{"formula": "YNa2SbSe4", "sg": "P2/m, no. 10", "xc": "r2SCAN", "V/N [Å3/atom]": 25.8}
{"formula": "Hg4ZnS4Se", "sg": "R3m", "xc": "HSE06", "formation energy [eV atom⁻¹]": -0.38}
{"formula": "K2H2SSe", "sg": "Pm", "xc": "SevenNet-l3i5 (machine-learned potential)", "Voigt–Reuss–Hill shear modulus [GPa]": 6.59, "Hill-averaged Young's modulus [GPa]": 17.07, "Poisson's ratio (Voigt–Reuss–Hill average)": 0.295, "speed of sound (longitudinal, polycrystalline) [km/s]": 3.283, "shear sound speed (polycrystalline) [km/s]": 1.771, "θD from elastic constants [K]": 200.8}
{"formula": "ε-TiO", "case": "biaxial ε∥ = -1.6%, (10-10) plane", "xc": "PET-MAD-S 1.6 (machine-learned potential)", "frequency of the lowest Γ-point optical mode (negative values denote imaginary frequencies) [cm⁻¹]": 278.2}
{"formula": "Ca3MgCu2", "sg": "P4/mmm", "case": "+1% biaxial strain in the (100) plane", "xc": "PET-OMat-S (machine-learned potential)", "V/N [Å3/atom]": 25.6}
{"formula": "BiY2O2", "sg": "I4/mmm, no. 139", "case": "biaxial ε∥ = +2.4%, (100) plane", "xc": "r2SCAN", "remark": "without LO-TO splitting", "highest optical phonon frequency at Γ [cm⁻¹]": 533}
{"formula": "Ge5Si", "sg": "I-4m2, no. 119", "case": "biaxial ε∥ = -0.8%, (001) plane", "xc": "r2SCAN", "V/N [Å3/atom]": 22.0}
{"formula": "Cs2FrI2Br", "sg": "Cm, no. 8", "xc": "r2SCAN0", "theoretical electronic band gap [eV]": 5.67}
{"formula": "Ga5Al3P8", "sg": "R3m", "xc": "PBEsol", "directionally averaged hole effective mass (harmonic mean) [m₀]": 0.297, "Voigt–Reuss–Hill shear modulus [GPa]": 50.08, "Hill-averaged Young's modulus [GPa]": 125.7, "C11 [GPa]": 161.5, "C12 [GPa]": 52.59}
{"formula": "Al2InAs2P", "sg": "P3m1, no. 156", "xc": "PBEsol+D3", "formation energy [eV atom⁻¹]": -0.36}
{"formula": "CuAg2GeTe4", "sg": "I-42m, no. 121", "xc": "LDA", "formation energy [eV atom⁻¹]": -0.01}
{"formula": "Cd3PbSn2S6", "sg": "Pm", "xc": "PBEsol", "remark": "doubtful: the cell and its end members may not have kept one structure", "mixing energy relative to Pb2SnS3 and Cd2SnS3 in the Pmmn structure [meV per atom]": 12.34}
{"formula": "Ti2ZrSe6", "sg": "P-3m1, no. 164", "case": "-3.6% [1-100] uniaxial strain, lateral dimensions fixed", "xc": "rVV10", "electronic density of states near the Fermi level (within about 0.2 eV) [states/eV per atom]": 0.293, "strain energy per atom [meV per atom]": 10.58, "uniaxial stress σ (positive in tension) [GPa]": -4.132}
{"formula": "Sn2HfS3Se3", "sg": "P3m1, no. 156", "xc": "B1WC", "theoretical min. direct gap [eV]": 2.114}
{"formula": "ordered In0.2Al0.8Sb0.6As0.4", "sg": "R3m, no. 160", "case": "with the lattice vectors of GaAl4Sb3As2", "xc": "SevenNet-0 (machine-learned potential)", "remark": "without LO-TO splitting", "highest optical phonon frequency at Γ [cm⁻¹]": 325}
{"formula": "Al4NbZr", "sg": "F-43m, no. 216", "xc": "PBEsol", "frequency of the lowest Γ-point optical mode (negative values denote imaginary frequencies) [cm⁻¹]": 142.5}
{"formula": "InGa4AlSb6", "sg": "P3m1", "xc": "MACE-MPA-0 (machine-learned potential)", "bulk modulus K [GPa]": 47}
{"formula": "1T-ZrTe2", "sg": "P-3m1", "case": "+3% uniaxial strain along [11-20]", "xc": "r2SCAN+D3(BJ)", "electronic density of states near the Fermi level (within about 0.2 eV) [states/eV per atom]": 0.191, "average electron speed at the Fermi level [10⁵ m/s]": 3.635, "strain energy per atom [meV per atom]": 5.694, "uniaxial stress σ (positive in tension) [GPa]": 1.975}
{"formula": "L12 PbPt3", "xc": "WC", "remark": "without LO-TO splitting", "highest optical phonon frequency at Γ [cm⁻¹]": 156}
{"formula": "InZnMoF6", "sg": "P312, no. 149", "xc": "HISS", "V/N [Å3/atom]": 17.5}
{"formula": "Al2CaS4", "sg": "I422, no. 97", "xc": "RPA@r2SCAN", "formation energy [eV atom⁻¹]": -1.74}
{"formula": "Ca2AgAs", "sg": "Fm-3m", "xc": "PBEsol+D3", "formation energy [eV atom⁻¹]": -0.83}
{"formula": "Ba2SrAs2", "sg": "P-3m1", "case": "-1.5% biaxial strain in the (0001) plane", "xc": "LDA", "V/N [Å3/atom]": 33.4}
{"formula": "InLiRb2F6", "sg": "Fm-3m, no. 225", "xc": "HSE06", "theoretical electronic band gap [eV]": 7.85}
{"formula": "WKCsO2F4", "sg": "Cm, no. 8", "case": "biaxial ε∥ = +1.5%, (001) plane", "xc": "r2SCAN", "frequency of the lowest Γ-point optical mode (negative values denote imaginary frequencies) [cm⁻¹]": 47.47, "average high-frequency dielectric constant": 2.403, "polarization-averaged long-wavelength refractive index": 1.550}
{"formula": "AuLi2NaI4", "sg": "I-42m, no. 121", "xc": "PBEsol", "remark": "without LO-TO splitting", "highest optical phonon frequency at Γ [cm⁻¹]": 289}
{"formula": "Al2AuAgLa8", "sg": "I4/mmm, no. 139", "xc": "BLYP", "electronic density of states near the Fermi level (within about 0.4 eV) [states/eV per atom]": 1.115}
{"formula": "NaLiZnSnSe4", "sg": "Pc", "xc": "PET-OMat-S (machine-learned potential)", "bulk modulus K [GPa]": 29}
{"formula": "ZnCd5Se2S2Te2", "sg": "Cm, no. 8", "xc": "PET-MAD-S 1.6+D3(BJ) (machine-learned potential)", "formation energy [eV atom⁻¹]": -0.71}
{"formula": "ordered PdIn0.5Ga0.5", "sg": "Cmmm, no. 65", "xc": "HSE06", "V/N [Å3/atom]": 16.0}
{"formula": "Ga2InP3", "sg": "I-4m2, no. 119", "case": "+3% biaxial (001) strain at constant perpendicular cell length", "xc": "HSEsol", "theoretical min. direct gap [eV]": 1.533}
{"formula": "Sc3YO6", "sg": "R-3", "xc": "PBEsol", "theoretical electronic band gap [eV]": 4.10}